Simulation summary

ordered W0.5Mo0.5S1.5Se0.5 [#160], +3% isotropic strain within the (0001) plane
functional: rev-vdW-DF2
volume: 19.3 Å³/atom

Li3CuB4C4 [P2/m], +1.5% uniaxial strain along [001]
functional: PBE
volume: 8.1 Å³/atom